Formula; Symmetry; System; Method; Remark; Result
monoclinic Hf3Zr2N5; C2/m; Ta on the Zr site, 1 of 6 replaced; DFT (PBE); doubtful; energy of substitution 1.79 eV
monoclinic TiWAl6; C2/m; neutral Ti-on-Al antisite defect (next to 8 Al, 1 Ti and 3 W), calculated in a cell of 24 atoms; DFT (PBE); -; density of states within about 0.4 eV of the Fermi energy 0.426 states/eV per atom
tetragonal Na2PtH4; I4/mmm; -; DFT (PBEsol); -; enthalpy of formation -0.38 eV atom⁻¹
cubic Fe9Co7; Pm-3m; -; DFT-LDA; -; "density of states within about 0.4 eV of the Fermi energy 0.906 states/eV per atom; spin polarization near the Fermi level -45.17 %; maximum local spin moment 2.548 μ_B"
monoclinic MgCd2SeTe2(010); Cm; 9.0-Å-thick slab; HSE06@PBE; -; EA 3.60 eV
K4HgP2; R-3m; neutral Hg vacancy, 28-atom cell, from the pure elements; PBE+D3(BJ); doubtful: it includes the strain energy of another functional's geometry; defect formation energy 2.90 eV
δ′-NbN(11-20); P63/mmc; 9.0-Å-thick slab; vdW-DF-cx; doubtful: it includes the strain energy of another functional's geometry; E_surf 3.20 J/m^2
rhombohedral MgZnO2(11-20); R-3m; 6.1-Å-thick slab; PBE0@PBE; -; EA 3.24 eV
tetragonal RuPd2NiGe2; P-4m2; -; DFT-LDA; -; density of states within about 0.4 eV of the Fermi energy 0.716 states/eV per atom
Ti3Nb2N5; I4/mmm; -; DFT (PBEsol); -; "lattice parameter a 3.025 Å; lattice constant c 21.46 Å"
rhombohedral InAl4P5; R3m; -; PET-OMat-S (machine-learned potential); -; enthalpy of formation -0.53 eV atom⁻¹
monoclinic InAlO3; C2/m; -; PW91; -; enthalpy of formation -2.18 eV atom⁻¹
monoclinic TaNb3O10; Pm; -; DFT-LDA; -; theoretical E_gap 2.64 eV
monoclinic SrCu2N2; P2/m; -; DFT (PBEsol); without LO-TO splitting; highest Γ-point phonon frequency 696 cm-1
orthorhombic CrB; -; neutral Cr vacancy, calculated in a cell of 24 atoms; DFT-LDA; -; density of states within about 0.4 eV of the Fermi energy 0.634 states/eV per atom
tetragonal ScGa2AlN4; P-42m; Pb on the Ga site, 1 of 8 replaced; SCAN; doubtful: it includes the strain energy of another functional's geometry; energy of substitution 3.84 eV